First-principles data

Within r2SCAN meta-GGA, Pr2Co3Ge5 [Ibam] is found to have a plasma frequency of 2.52 eV, a rms Fermi velocity of 2.77 ×10⁵ m/s, a resistivity times mean free path of 24.0 ×10⁻¹⁶ Ω m², a lowest plasma frequency of 2.43 eV, a highest plasma frequency of 2.64 eV and a resistivity times mean free path along best axis of 23.0 ×10⁻¹⁶ Ω m².
Within r²SCAN+rVV10, Y7InSe5 [Cmcm, orthorhombic] is found to have a plasma frequency of 2.35 eV, a rms Fermi velocity of 3.13 ×10⁵ m/s, a resistivity times mean free path of 30.3 ×10⁻¹⁶ Ω m², a lowest plasma frequency of 1.75 eV, a highest plasma frequency of 2.70 eV and a resistivity times mean free path along best axis of 23.3 ×10⁻¹⁶ Ω m².
Within r2SCAN meta-GGA, Sc4Rh3Pd [P4/mmm, tetragonal] is found to have a plasma frequency of 4.63 eV, a rms Fermi velocity of 5.99 ×10⁵ m/s, a resistivity times mean free path of 14.6 ×10⁻¹⁶ Ω m², a lowest plasma frequency of 3.65 eV, a highest plasma frequency of 6.14 eV and a resistivity times mean free path along best axis of 9.28 ×10⁻¹⁶ Ω m².
CaLaY2Fe [P4/mmm, tetragonal] was studied in r2SCAN meta-GGA, where its plasma frequency equals 1.67 eV, its rms Fermi velocity equals 2.20 ×10⁵ m/s, its resistivity times mean free path equals 42.1 ×10⁻¹⁶ Ω m², its lowest plasma frequency equals 1.40 eV, its highest plasma frequency equals 1.79 eV and its resistivity times mean free path along best axis equals 37.0 ×10⁻¹⁶ Ω m².
CaAlGe2 [P-3m1, trigonal] was studied in r2SCAN meta-GGA, where its plasma frequency equals 1.49 eV, its rms Fermi velocity equals 5.03 ×10⁵ m/s, its resistivity times mean free path equals 117 ×10⁻¹⁶ Ω m², its lowest plasma frequency equals 1.22 eV, its highest plasma frequency equals 1.61 eV and its resistivity times mean free path along best axis equals 99.5 ×10⁻¹⁶ Ω m².
Within r2SCAN meta-GGA, MgAg5Ga2 [I4/mmm, tetragonal] is found to have a plasma frequency of 7.84 eV, a rms Fermi velocity of 11.8 ×10⁵ m/s, a resistivity times mean free path of 9.70 ×10⁻¹⁶ Ω m², a lowest plasma frequency of 7.61 eV, a highest plasma frequency of 8.28 eV and a resistivity times mean free path along best axis of 8.90 ×10⁻¹⁶ Ω m².
Within r2SCAN meta-GGA, SrIrZnSn2 [P4/nmm] is found to have a plasma frequency of 4.69 eV, a rms Fermi velocity of 6.86 ×10⁵ m/s, a resistivity times mean free path of 15.8 ×10⁻¹⁶ Ω m², a lowest plasma frequency of 3.94 eV, a highest plasma frequency of 5.02 eV and a resistivity times mean free path along best axis of 13.9 ×10⁻¹⁶ Ω m².
NiPd [Cmcm] was studied in r2SCAN meta-GGA, where its plasma frequency equals 5.41 eV, its rms Fermi velocity equals 3.39 ×10⁵ m/s, its resistivity times mean free path equals 7.98 ×10⁻¹⁶ Ω m², its lowest plasma frequency equals 4.89 eV, its highest plasma frequency equals 6.10 eV and its resistivity times mean free path along best axis equals 5.45 ×10⁻¹⁶ Ω m².
HfSnBi [P4/nmm, tetragonal] was studied in r²SCAN+rVV10, where its plasma frequency equals 4.52 eV, its rms Fermi velocity equals 6.77 ×10⁵ m/s, its resistivity times mean free path equals 17.4 ×10⁻¹⁶ Ω m², its lowest plasma frequency equals 2.91 eV, its highest plasma frequency equals 5.14 eV and its resistivity times mean free path along best axis equals 13.6 ×10⁻¹⁶ Ω m².
Cs2Cu2CrTe4 [C2/m, monoclinic] was studied in r²SCAN+rVV10, where its plasma frequency equals 1.94 eV, its rms Fermi velocity equals 3.79 ×10⁵ m/s, its resistivity times mean free path equals 52.2 ×10⁻¹⁶ Ω m², its lowest plasma frequency equals 0.28 eV, its highest plasma frequency equals 2.67 eV and its resistivity times mean free path along best axis equals 30.1 ×10⁻¹⁶ Ω m².
Y2TaRu5B2 [P4/mbm, tetragonal] was studied in r2SCAN meta-GGA, where its plasma frequency equals 3.63 eV, its rms Fermi velocity equals 3.56 ×10⁵ m/s, its resistivity times mean free path equals 15.1 ×10⁻¹⁶ Ω m², its lowest plasma frequency equals 2.88 eV, its highest plasma frequency equals 4.80 eV and its resistivity times mean free path along best axis equals 9.43 ×10⁻¹⁶ Ω m².
Within r2SCAN meta-GGA, TiCoPdSn [F-43m, cubic] is found to have a plasma frequency of 2.20 eV, a rms Fermi velocity of 2.50 ×10⁵ m/s and a resistivity times mean free path of 27.8 ×10⁻¹⁶ Ω m².
CrRh2Ir [Amm2, orthorhombic] was studied in r2SCAN meta-GGA, where its plasma frequency equals 4.12 eV, its rms Fermi velocity equals 3.07 ×10⁵ m/s, its resistivity times mean free path equals 9.47 ×10⁻¹⁶ Ω m², its lowest plasma frequency equals 3.17 eV, its highest plasma frequency equals 4.53 eV and its resistivity times mean free path along best axis equals 8.05 ×10⁻¹⁶ Ω m².
Y6Ge2BiTe3 [C2/m] was studied in r²SCAN+rVV10, where its plasma frequency equals 2.85 eV, its rms Fermi velocity equals 6.54 ×10⁵ m/s, its resistivity times mean free path equals 40.4 ×10⁻¹⁶ Ω m², its lowest plasma frequency equals 2.55 eV, its highest plasma frequency equals 3.12 eV and its resistivity times mean free path along best axis equals 34.6 ×10⁻¹⁶ Ω m².
BaCo2B2 [I4/mmm, tetragonal] was studied in r2SCAN meta-GGA, where its plasma frequency equals 3.06 eV, its rms Fermi velocity equals 3.96 ×10⁵ m/s, its resistivity times mean free path equals 21.9 ×10⁻¹⁶ Ω m², its lowest plasma frequency equals 2.57 eV, its highest plasma frequency equals 3.28 eV and its resistivity times mean free path along best axis equals 18.6 ×10⁻¹⁶ Ω m².
Within r2SCAN meta-GGA, SrHfP2 [R3m, rhombohedral] is found to have a plasma frequency of 1.41 eV, a rms Fermi velocity of 4.07 ×10⁵ m/s, a resistivity times mean free path of 107 ×10⁻¹⁶ Ω m², a lowest plasma frequency of 0.85 eV, a highest plasma frequency of 1.62 eV and a resistivity times mean free path along best axis of 84.3 ×10⁻¹⁶ Ω m².
Y2MgCu9 [R-3m] was studied in r2SCAN meta-GGA, where its plasma frequency equals 3.90 eV, its rms Fermi velocity equals 4.32 ×10⁵ m/s, its resistivity times mean free path equals 15.3 ×10⁻¹⁶ Ω m², its lowest plasma frequency equals 3.75 eV, its highest plasma frequency equals 4.17 eV and its resistivity times mean free path along best axis equals 13.7 ×10⁻¹⁶ Ω m².
La5MgIn6 [Immm, orthorhombic] was studied in r2SCAN meta-GGA, where its plasma frequency equals 2.81 eV, its rms Fermi velocity equals 4.03 ×10⁵ m/s, its resistivity times mean free path equals 27.8 ×10⁻¹⁶ Ω m², its lowest plasma frequency equals 2.33 eV, its highest plasma frequency equals 3.46 eV and its resistivity times mean free path along best axis equals 19.4 ×10⁻¹⁶ Ω m².
YNiGa4 [Cmcm, orthorhombic] was studied in r2SCAN meta-GGA, where its plasma frequency equals 4.78 eV, its rms Fermi velocity equals 7.01 ×10⁵ m/s, its resistivity times mean free path equals 16.3 ×10⁻¹⁶ Ω m², its lowest plasma frequency equals 3.60 eV, its highest plasma frequency equals 5.45 eV and its resistivity times mean free path along best axis equals 13.3 ×10⁻¹⁶ Ω m².
Within r2SCAN meta-GGA, MgZr [Pmmn, orthorhombic] is found to have a plasma frequency of 2.72 eV, a rms Fermi velocity of 3.06 ×10⁵ m/s, a resistivity times mean free path of 22.1 ×10⁻¹⁶ Ω m², a lowest plasma frequency of 1.73 eV, a highest plasma frequency of 3.10 eV and a resistivity times mean free path along best axis of 17.4 ×10⁻¹⁶ Ω m².
SrAuGa4 [Cmcm, orthorhombic] was studied in r2SCAN meta-GGA, where its plasma frequency equals 4.94 eV, its rms Fermi velocity equals 9.07 ×10⁵ m/s, its resistivity times mean free path equals 19.0 ×10⁻¹⁶ Ω m², its lowest plasma frequency equals 4.37 eV, its highest plasma frequency equals 5.46 eV and its resistivity times mean free path along best axis equals 16.2 ×10⁻¹⁶ Ω m².
Ca3Ni2Zn9 [Immm, orthorhombic] was studied in r2SCAN meta-GGA, where its plasma frequency equals 4.35 eV, its rms Fermi velocity equals 5.31 ×10⁵ m/s, its resistivity times mean free path equals 14.9 ×10⁻¹⁶ Ω m², its lowest plasma frequency equals 3.65 eV, its highest plasma frequency equals 5.11 eV and its resistivity times mean free path along best axis equals 11.0 ×10⁻¹⁶ Ω m².
La5Ge4 [Pnma, orthorhombic] was studied in r2SCAN meta-GGA, where its plasma frequency equals 0.78 eV, its rms Fermi velocity equals 1.57 ×10⁵ m/s, its resistivity times mean free path equals 148 ×10⁻¹⁶ Ω m², its lowest plasma frequency equals 0.58 eV, its highest plasma frequency equals 0.87 eV and its resistivity times mean free path along best axis equals 127 ×10⁻¹⁶ Ω m².
MgPt3Ga3 [R-3, rhombohedral] was studied in r2SCAN meta-GGA, where its plasma frequency equals 3.41 eV, its rms Fermi velocity equals 5.30 ×10⁵ m/s, its resistivity times mean free path equals 24.6 ×10⁻¹⁶ Ω m², its lowest plasma frequency equals 3.13 eV, its highest plasma frequency equals 3.54 eV and its resistivity times mean free path along best axis equals 23.1 ×10⁻¹⁶ Ω m².